Computed values

Within rev-vdW-DF2, TiH(NH2)F* → TiH(NH2)* + F* on N/Ti-terminated TiN(100) (remark: this method puts whole depositions too far uphill) is found to have an energy change of the surface reaction, each species adsorbed on its own of 1.05 eV.
The etch step HBr(g) → Br (on 1 Ta) + H (on 1 C) (HBr breaking its H-Br bond) on bare TaC(100) (1.29 nm² cell) was studied in r²SCAN+rVV10 (remark: not checked against measurements), where its reaction energy with the separated reactants as the zero of energy equals -1.54 eV.
Within optB88-vdW//rev-vdW-DF2, the reaction Al(Me-amd)* → Al* + Me-amd* on Ru(10-15) (Me-amd: N,N'-dimethylacetamidinate) (remark: this method puts whole depositions too far uphill) is found to have an energy change of the surface reaction, each species adsorbed on its own of -0.27 eV.
Within rev-vdW-DF2, loss of one H atom from adsorbed NH3 to the surface, forming NH2* and H*, on Si-terminated TaSi2(10-12) (remark: not checked against measurements) is found to have an energy change of the surface reaction, each species adsorbed on its own of -0.70 eV.
Within optB88-vdW//rev-vdW-DF2, the reaction C2* → 2 C* on Si-terminated TiSi(210) (axes b < c < a) (remark: not checked against measurements; the surface itself rearranges) is found to have an energy change of the surface reaction, each species adsorbed on its own of 0.70 eV.
Within HSE06-D3(BJ)//r²SCAN+rVV10, the etch step (*Si)SiCl3 → *SiCl + SiCl2(g) (SiCl2 leaving) on Si(111) with a full layer of H, one on each top Si atom (A = 1.15 nm² per surface cell) (remark: r2SCAN+rVV10 missed its lab check on desorption) is found to have a ΔE_rxn including desorption of the products of 2.14 eV and an E_des of the gaseous product of 0.42 eV.
The reaction H* + H* → H2(g) (recombinative desorption) at the two atoms of one dimer (Si-H and Si-H) on H-passivated Si0.5Ge0.5(001) with a 2×1 reconstruction (lateral cell area of 2.46 nm²) was studied in r²SCAN+rVV10 (remark: not checked against measurements; one random arrangement of the alloy), where its overall reaction energy, products separated equals 2.16 eV, its ΔE_rxn (adsorbed products, before desorption) equals 2.12 eV and its product desorption energy equals 0.04 eV.
The reaction Ru(tmm)(CO)3 → Ru(tmm)(CO)2* + CO* (Ru(tmm)(CO)3 = tricarbonyl(trimethylenemethane)ruthenium) at a full inhibitor layer of acetylacetone (enol) (bound by Hacac → C5H7O2* + ½ H2; 2.7 per nm²), less one molecule per cell, on clean Co(0001) surface (slab cell with a surface area of 1.47 nm²) was studied in r²SCAN+rVV10 (remark: not checked against measurements), where its ΔE, separated reactants → adsorbed products equals -1.87 eV.
The reaction Ru(EtCp)(dmpd) → Ru(dmpd)* + EtCp* (Ru(EtCp)(dmpd) = (2,4-dimethylpentadienyl)(ethylcyclopentadienyl)ruthenium) on clean Cu(111) surface (slab cell with a surface area of 0.88 nm²) was studied in rev-vdW-DF2//r²SCAN+rVV10 (remark: not checked against measurements), where its ΔE, separated reactants → adsorbed products equals -0.30 eV.
Within rev-vdW-DF2, dissociation of adsorbed SiFI into adsorbed SiF and an adsorbed I atom on Ni-terminated δ-Ni2Si(100) (axes b < a < c) (remark: not checked against measurements; an adsorbate has partly split) is found to have an energy change of the surface reaction, each species adsorbed on its own of -0.22 eV.
Within RPBE//rev-vdW-DF2, the reaction Ta(N(CH3)2)(NH2)* → Ta(N(CH3)2)(NH)* + H* on N-terminated ε-TaN(10-11) (remark: this method puts whole depositions too far uphill) is found to have an energy change of the surface reaction, each species adsorbed on its own of -0.80 eV.
Within optB88-vdW//r²SCAN+rVV10, the reaction MoO2Cl2 → MoO2Cl* + Cl* at a full inhibitor layer of acetylacetone (enol) (bound by Hacac → C5H7O2* + ½ H2; 2.7 per nm²) on clean W(110) surface (slab cell with a surface area of 1.48 nm²) (remark: not checked against measurements) is found to have a ΔE, separated reactants → adsorbed products of -2.02 eV.
Within r²SCAN+rVV10, the reaction O-H* + AlMe3 → O-AlMe2* + CH4 (AlMe3 = trimethylaluminium) on amorphous HfO2 with 6.7×10¹⁴ OH/cm² (slab cell with a surface area of 1.19 nm²) (remark: not checked against measurements; one patch of a glass that a learned potential made) is found to have a ΔE, separated reactants → adsorbed products of -3.44 eV, a reaction energy to the fully separated products, referenced to the separated reactants of -3.23 eV and a by-product desorption energy of 0.21 eV.
Within rev-vdW-DF2, CH3OH* dissociation to CH3* and OH* on the silicon-terminated (021) surface of C49-phase TiSi2 (a < c < b setting) (remark: not checked against measurements) is found to have an energy change of the surface reaction, each species adsorbed on its own of -2.25 eV.
SiIN(C(CH3)(NCH(CH3)2))(CH(CH3)2)* decomposition to SiI* and iPr-amd* on CoSi(100) with Co/Si termination (iPr-amd: N,N'-diisopropylacetamidinate) was studied in r²SCAN+rVV10//rev-vdW-DF2 (remark: not checked against measurements; the slab's lower magnetic state isn't used), where its energy change of the surface reaction, each species adsorbed on its own equals -0.45 eV.
The reaction GeH4 → GeH3* + H* (with the H going to the surface's O, opening one of the surface's Si-O bonds) on dried amorphous SiO2 with 1.4 × 10¹⁴ free OH/cm² and strained, exposed surface Si (slab cell with a surface area of 1.45 nm²) was studied in optB88-vdW//r²SCAN+rVV10 (remark: not checked against measurements; one patch of a glass that a learned potential made; the slab has a lower form), where its ΔE, separated reactants → adsorbed products equals -1.14 eV.
Within HSE06-D3(BJ)//r²SCAN+rVV10, the reaction O-H* + O-GaEt2* → (O)2GaEt* + C2H6 (later ligand exchange; following O-H* + GaEt3 → O-GaEt2* + C2H6; the grafted Ga is bonded to one O and one OH of the surface) on hydroxylated wurtzite ZnO(0001) surface with a bridging OH density of 5.6 nm⁻² (lateral cell area of 1.08 nm²) (remark: not checked against measurements; the polar slab has an unscreened field) is found to have an energy of reaction to the separated products, best of the sites examined of 0.66 eV.
The etch step HBr(g) → Br (held as an anion, near the surface but with no covalent bond to it) + H (on 1 O) (HBr splitting its H-Br bond, starting over Ga and O) on amorphous InGaZnO4 with 6.9 OH per nm² (1.16 nm² cell) was studied in RPBE//r²SCAN+rVV10 (remark: not checked against measurements; one patch of a glass that a learned potential made; the surface is metastable, as it has a lower form), where its reaction energy with the separated reactants as the zero of energy equals -0.53 eV.
The reaction C4H7O2* + H* → nPrCOOH at a full inhibitor layer of butanoic acid (bound by nPrCOOH + NH2* → C4H7O2* + NH3; 4.3 per nm²) on amorphous Si3N4 film surface with NH2 and NH site densities of 4.3 and 4.3 nm⁻², respectively (slab cell with a surface area of 1.16 nm²) was studied in optB88-vdW//r²SCAN+rVV10 (remark: r2SCAN+rVV10 missed its lab check on layers' densities and losses; its edge-sharing tetrahedra may be unusually reactive; one patch of a glass that a learned potential made; the slab has a lower form), where its reaction energy excluding product desorption equals 2.49 eV, its reaction energy after desorption of the gaseous product equals 4.38 eV and its by-product desorption energy equals 1.89 eV.
Within rev-vdW-DF2, the reaction Al(C2H5)2(dmap)* → Al(C2H5)(dmap)* + C2H5* on Al/Ni-terminated NiAl(110) (dmap: 1-dimethylamino-2-propoxide) (remark: this method puts whole depositions too far uphill) is found to have an energy change of the surface reaction, each species adsorbed on its own of -0.03 eV.
the reaction SiHI* → SiH* + I* on Si-terminated NbSi2(10-12) was studied in rev-vdW-DF2 (remark: not checked against measurements), where its energy change of the surface reaction, each species adsorbed on its own equals -0.71 eV.
Within r²SCAN+rVV10//rev-vdW-DF2, the reaction CHCHC* → CHC* + CH* on Mo(321) (remark: not checked against measurements) is found to have an energy change of the surface reaction, each species adsorbed on its own of -0.42 eV.
Within optB88-vdW//rev-vdW-DF2, the elementary step Ir(CH2CHCH2)2* → Ir(CH2CHCH2)(CH2CHCH)* + H* on the Si-terminated (011) surface of IrSi (axes b < a < c) (remark: this method puts whole depositions too far uphill) is found to have an energy change of the surface reaction, each species adsorbed on its own of 0.08 eV.
CH2CHC(O)CHCHC* → CH2CHC(O)CHCC* + H* on Rh(211) was studied in RPBE//rev-vdW-DF2 (remark: not checked against measurements), where its energy change of the surface reaction, each species adsorbed on its own equals 0.15 eV.